First-principles data

Formula	Symmetry	Functional	Pb²⁺ ¹S₀ → ³P₁ (A band) absorption energy [eV]
barium magnesium orthosilicate (BaMgSiO4)	P63	r2SCAN with spin-orbit coupling, ΔSCF scaled to measurement	4.96